r²SCAN predicts that ordered Zr0.5Ti0.5O2 [I4_1/a] has an atomic volume of 10.8 A^3/atom. r²SCAN predicts that AgMg2Sc2 [I4/mmm] has a Sc 3d projected DOS at the Fermi level (states/eV per Sc atom) of 1.21 and an Ag 4d projected DOS at the Fermi level (states/eV per Ag atom) of 0.083. r²SCAN predicts that CsF6LaTl2 [R3] has a shortest La–F distance of 2.32 Å, a shortest Tl–F distance of 2.66 Å and a shortest Cs–F distance of 2.93 Å. r²SCAN gives Ce3Pb2Sn5 [Cmmm] a Ce 5d projected DOS at the Fermi level (states/eV per Ce atom) of 0.38, a Ce 4f projected DOS at the Fermi level (states/eV per Ce atom) of 0.67, a Pb 6s projected DOS at the Fermi level (states/eV per Pb atom) of 0.038, a Pb 6p projected DOS at the Fermi level (states/eV per Pb atom) of 0.41, a Sn 5s projected DOS at the Fermi level (states/eV per Sn atom) of 0.049 and a Sn 5p projected DOS at the Fermi level (states/eV per Sn atom) of 0.29. r²SCAN gives AlZnZr [P-6m2] a principal component of the electric field gradient at the zirconium site of -11.6 ×10²¹ V/m², a (Vxx − Vyy)/Vzz at the Zr site of 0.00, a modulus of the zirconium nuclear quadrupole coupling e²Qq/h of 49.3 MHz, a frequency of the uppermost Zr NQR line of 14.8 MHz, a principal component of the electric field gradient at the zinc site of 3.51 ×10²¹ V/m² and a (Vxx − Vyy)/Vzz at the Zn site of 0.00. r²SCAN shifted to the HSE06 gap predicts that CuF2 (copper(II) fluoride) [C2/m] has a long-wavelength index of refraction of 1.65, an ε∞ of 2.71, a 589 nm refractive index of 1.68, a long-wavelength birefringence of 0.041, a refractive-index anisotropy at 589 nm of 0.038 and an Abbe coefficient of 25. r²SCAN predicts that In5Rh6Y [Cmmm] has a CIELAB lightness L* of 75, a redness (a*) of 0.00, a b* value of 1 and a CIELAB chroma of 1. r²SCAN predicts that Au7Pd2 [P-31m] has an E_form of -0.06 eV/atom.